Simulation summary

1. NiTa in P6₃/mmc, Ag replacing Ni, 1 of 18 replaced: TM (remark: doubtful: it includes the strain energy of another functional's geometry) energy of substitution 1.75 eV
2. stannite ZnCu₂GeS₄ in I4̄2m, Ir replacing Zn, 1 of 4 replaced: optB86b-vdW (remark: doubtful: it includes the strain energy of another functional's geometry) energy of substitution 2.67 eV
3. rock salt ScSe, Al replacing Sc, 1 of 16 replaced: DFT (r2SCAN) (remark: doubtful) energy of substitution 2.66 eV
4. tetragonal TiZn₂O₄, P replacing O (next to 1 Ti and 3 Zn), 1 of 16 replaced: DFT (PBEsol) energy of substitution 5.56 eV
5. D022 Pd₃Nb in I4/mmm, Pt replacing Pd (site 1 of 2), 1 of 27 replaced: DFT (PBEsol) energy of substitution -0.35 eV
6. chalcopyrite AlAgTe₂, W replacing Ag, 1 of 8 replaced: AM05 (remark: doubtful: it includes the strain energy of another functional's geometry) energy of substitution 5.07 eV
7. 4H-ZnS in P6₃mc, Ru replacing Zn (site 2 of 2), 1 of 16 replaced: hybrid DFT (HSE06) energy of substitution 3.13 eV
8. delta′-Ti2N in I41/amd, In substituting for Ti, 1 in 20: hybrid DFT (HSE06) (remark: doubtful: it includes the strain energy of another functional's geometry) energy of substitution 3.82 eV
9. In₅S₇ in C2/m, Se replacing S (site 3 of 4), 1 of 21 replaced: DFT (PBEsol) energy of substitution 0.19 eV
10. thortveitite-type Sc₂Si₂O₇, Br replacing O (site 3 of 3), 1 of 21 replaced: DFT (r2SCAN) energy of substitution 6.84 eV
11. Ta₂Ba₄O₉ in P6₃/m, Sc replacing Ta, 1 of 4 replaced: r2SCAN+rVV10 energy of substitution 4.91 eV
12. HgAt₂ in P4₂/nmc, Cu replacing Hg, 1 of 8 replaced: HSE06+D3(BJ) (remark: doubtful: it includes the strain energy of another functional's geometry) energy of substitution 1.21 eV
13. RuB2 in Pmmn, Pt substituting for Ru, 1 in 8: GAM energy of substitution 2.17 eV
14. KClF₂ in R3̄m, Br replacing Cl, 1 of 8 replaced: r2SCAN+D3(BJ)-ATM energy of substitution -0.47 eV
15. Sn₆CGe₅ in P1, Si replacing Ge (site 5 of 5), 1 of 10 replaced: MACE-MPA-0 (machine-learned potential) energy of substitution 0.25 eV
16. GaIn₂PAs₂ in P1, Si replacing P, 1 of 6 replaced: WC (remark: doubtful: it includes the strain energy of another functional's geometry) energy of substitution 1.48 eV
17. ordered Mg₀.₅Cd₀.₂₅Hg₀.₂₅Te in I4̄, Sb replacing Te, 1 of 16 replaced: PET-OMat-S (machine-learned potential) energy of substitution 1.46 eV
18. Ti₄SiN₂ in Cmcm, C replacing N, 1 of 12 replaced: DFT (PBEsol) energy of substitution 1.91 eV
19. TaIr in Pmma, Mg substituting for Ir (site 1 of 2), 1 in 12: DFT (r2SCAN) energy of substitution 2.27 eV
20. TlScK₂Cl₆ in R3, Rb replacing K (site 1 of 2), 1 of 8 replaced: r2SCAN+rVV10 energy of substitution -0.14 eV
21. Sn₅Pd in Fmmm, Au replacing Pd, 1 of 4 replaced: DFT (PBEsol) energy of substitution 0.74 eV
22. CrTa2NbC4 in R3m, Hf substituting for Nb, 1 in 4: DFT (r2SCAN) energy of substitution -0.94 eV
23. TlMgCsCl₆ in P312, Se replacing Cl, 1 of 18 replaced: MACE-MPA-0+D3(BJ) (machine-learned potential) energy of substitution 2.30 eV
24. Ga₃Ru₂Ca in Cmcm, Co replacing Ru, 1 of 8 replaced: SevenNet-0 (machine-learned potential) energy of substitution 0.26 eV
25. ordered Cd₀.₂₅Hg₀.₂₅Zn₀.₅Te in R3m, Ag replacing Zn (site 2 of 2), 1 of 8 replaced: DFT (LDA) (remark: doubtful: it includes the strain energy of another functional's geometry) energy of substitution 1.02 eV
26. IrSn2 in Fm-3m, V substituting for Sn, 1 in 16: DFT (r2SCAN) (remark: doubtful) energy of substitution -0.20 eV
27. SnHgAg₂SSe₃ in Cm, Ga replacing Hg, 1 of 4 replaced: DFT (PBEsol) energy of substitution -0.50 eV
28. stannite Cu2ZnSiTe4 in I-42m, As substituting for Si, 1 in 4: DFT (r2SCAN) energy of substitution 0.85 eV
29. Cu₅Mo in P4/mmm, Au replacing Cu (site 2 of 3), 1 of 45 replaced: hybrid DFT (HSE06) (remark: doubtful: it includes the strain energy of another functional's geometry) energy of substitution -0.13 eV
30. SnIr in P3̄m1, vanadium replacing Sn, 1 of 18 replaced: MS-B86bl (remark: doubtful: it includes the strain energy of another functional's geometry) energy of substitution 0.66 eV
31. Ga₆PAs₅ in Pm, Sn replacing As (site 3 of 5), 1 of 10 replaced: DFT (r2SCAN) energy of substitution 1.86 eV
32. PdIr₂Zr in P4/mmm, Sc replacing Zr, 1 of 8 replaced: r2SCAN+rVV10 energy of substitution 0.27 eV